1. Sc4CP2 in Pbam, wavelength: 633, thickness: 10: DFT (PBEsol) mean absorption cross section per unit volume of a small sphere in water at wavelengths from 400 to 700 nm 10.4 μm² per μm³, mean absorption cross section per unit volume of a small sphere in water at wavelengths from 700 to 1350 nm 5.3 μm² per μm³, imaginary part of the interband dielectric function averaged over 800–2500 nm 5.9
2. calcium zinc silicide (Ca₃ZnSi₂) in No. 11: r2SCAN meta-GGA mean absorption cross section per unit volume of a small sphere in water at wavelengths from 400 to 700 nm 13.5 μm² per μm³
3. GeTe₂ in No. 164, wavelength: 633, thickness: 10: r2SCAN meta-GGA mean absorption cross section per unit volume of a small sphere in water at wavelengths from 400 to 700 nm 14.3 μm² per μm³, mean absorption cross section per unit volume of a small sphere in water at wavelengths from 700 to 1350 nm 1.3 μm² per μm³, imaginary part of the interband dielectric function averaged over 800–2500 nm 55.8
4. Ti5Sn3O in P63/mcm, wavelength: 633, thickness: 10: DFT (PBEsol) mean absorption cross section per unit volume of a small sphere in water at wavelengths from 400 to 700 nm 14.6 μm² per μm³, mean absorption cross section per unit volume of a small sphere in water at wavelengths from 700 to 1350 nm 5.0 μm² per μm³, imaginary part of the interband dielectric function averaged over 800–2500 nm 30.6
5. yttrium gold silicide (YAu₂Si₂) in No. 139, wavelength: 633, thickness: 10: DFT (PBEsol) mean absorption cross section per unit volume of a small sphere in water at wavelengths from 400 to 700 nm 12.6 μm² per μm³, mean absorption cross section per unit volume of a small sphere in water at wavelengths from 700 to 1350 nm 5.7 μm² per μm³, imaginary part of the interband dielectric function averaged over 800–2500 nm 26.8
6. intermetallic TiCuIn in No. 63: r2SCAN meta-GGA mean absorption cross section per unit volume of a small sphere in water at wavelengths from 400 to 700 nm 14.5 μm² per μm³
7. vanadium telluride (V₃Te₄) in No. 12: r2SCAN+rVV10 mean absorption cross section per unit volume of a small sphere in water at wavelengths from 400 to 700 nm 11.2 μm² per μm³
8. ScPtP in Pnma: r2SCAN meta-GGA mean absorption cross section per unit volume of a small sphere in water at wavelengths from 400 to 700 nm 10.0 μm² per μm³